Calculations on cubic CdF2(111) contacted by cubic Co2MnSi(111) with r2SCAN+rVV10 with HSE06 band edges (remark: this method failed a lab check: a barrier's change between two metals on one substrate) yield a barrier height ΦBn of 0.189 eV and a barrier height ΦBp of 5.04 eV.
Calculations on Ca2MgTeO6 [P21/c] with PBEsol yield a magnetic moment per atom of 0.00 μB/atom.